Computed values

We ran r²SCAN+rVV10 on a t-HfO$_{2}$ (001) slab in vacuum (P42/nmc, 2 cation layers) (Miller indices refer to a 3.6 × 3.6 × 5.2 Å cell, 2 O per 25 Å² cell on each surface replaced by 2 F each) (remark: not checked against measurements; the film left that phase as it relaxed, and what it became depends on the search) and found that its average nearest-neighbour bond length in cation plane 1 counted inwards from the surface (mean of upper and lower faces) is 2.086 Å.